Mg3AsSb in Pmm2, No. 25, neutral missing As atom, 30-atom supercell, referenced to the pure elements by PBE → formation energy 3.1 eV
A15 Mo3Al in Pm-3n, No. 223 by PBE → density of states within about 0.4 eV of the Fermi level 0.430 states/eV per atom
Al2InGaTe4 in I222, No. 23 by LDA (remark: doubtful: it includes the strain energy of another functional's geometry) → formation energy -0.2 eV per atom
L12 TiAl3 by PBE → density 3.396 g/cm³, mean distance to the nearest neighbour 2.813 Å, lattice constant a 3.979 Å, mean distance from Al to its 12 nearest neighbours 2.813 Å, mean distance from Ti to its 12 nearest neighbours 2.813 Å; vs measured: a = 3.967 Å (metastable L1_2, AuCu3 type, made by mechanical alloying); TiAl3 (I4/mmm): density 3.4 g/cm³
InSb3Te6 in Cm, No. 8, neutral missing Sb atom (site 3 of 3), 30-atom simulation cell by PBE+D3 (remark: doubtful) → density of states within about 0.4 eV of the Fermi level 0.441 states/eV per atom
InGa3P3As in P3m1, No. 156, neutral antisite As on the Ga sublattice (next to 3 As and 1 P), 32-atom supercell, referenced to the pure elements by PBEsol → formation energy 2.0 eV
NaBiS2 (010) surface in Fdd2, No. 43, thickness t = 8.7 Å by PBEsol → ionization energy 4.8 eV
MnCoIn2 in P4/mmm, No. 123 by LDA → calculated band gap 0.0 eV
K2SeS2 in Cmc2_1, No. 36 by PBE+D4 → hole mass (harmonic mean over directions) 1.374 m_e
carobbiite (KF), (001) face, thickness t = 13.5 Å by PBEsol → ionization energy 6.1 eV; vs measured: KF (Fm-3m): ionisation energy 10.44 eV (photoelectric threshold)
IrCu2 in P-3m1, No. 164, -1.5% biaxial epitaxial strain on (0001), i.e. {111} referred to the cubic parent cell by PBE → lattice constant a 2.623 Å, lattice constant c 6.457 Å
YGa3O6 in R3 by PBE → elastic Debye temperature 487.8 K
TlBiSe2 in R-3m, No. 166, Co replacing Tl, at a (0001) biaxial strain of +2% (ordered structure's axes), site fraction 1/7 by PBEsol (remark: doubtful: the moment doesn't fit the electron count, so bands are partly filled on this k-mesh) → net spin moment of the cell 2.249 μB, largest spin moment on one atom 1.776 μB
Al3SbAs2 (11-20) surface in P3m1, No. 156, thickness t = 8.3 Å by WC → ionization energy 5.0 eV
wurtzite ZnS (11-20) surface, thickness t = 7.6 Å by PBEsol+D3(BJ) → calculated band gap 2.7 eV; vs measured: bulk ZnS (2H, P63mc): band gap 3.91 eV (2 K, gap at Gamma)
Si7C in Amm2, No. 38, neutral missing Si atom (site 2 of 5), silicon-rich, 32 atoms/cell by SevenNet-l3i5 (machine-learned potential) → formation energy 1.1 eV
orthorhombic FeB4 (010) surface, thickness t = 10.5 Å by PBEsol → surface energy 3.8 J/m²
1T-TiSe2 in P-3m1, sheet, 2 layers by optB88-vdW → density of states within about 0.2 eV of the Fermi level 0.294 states/eV per atom
Ge3Si3N8 in P-6, No. 174, neutral Cu at an interstitial site, 28-atom supercell, referenced to the pure elements by LDA (remark: doubtful: it includes the strain energy of another functional's geometry) → formation energy 3.6 eV
MgB2TiO6 in R-3, No. 148 by RPBE (remark: doubtful: it includes the strain energy of another functional's geometry) → formation energy -2.5 eV per atom
CdZnO2 (11-20) surface in P3m1, No. 156, thickness t = 10.1 Å by PBE (remark: doubtful: it includes the strain energy of another functional's geometry) → surface energy 0.6 J/m²
Zn5S3Se2 in Cm, No. 8, Br replacing S (site 2 of 3), site fraction 1/9 by LDA (remark: doubtful: it includes the strain energy of another functional's geometry) → substitution energy 1.9 eV
ZnHgTi2O4Cl4, sheet by LDA (remark: doubtful: it includes the strain energy of another functional's geometry) → formation energy -2.0 eV per atom
NbMoS2Se2 in P-6m2, No. 187, In replacing Nb, site fraction 1/4 by rev-vdW-DF2 (remark: doubtful: it includes the strain energy of another functional's geometry) → substitution energy 4.0 eV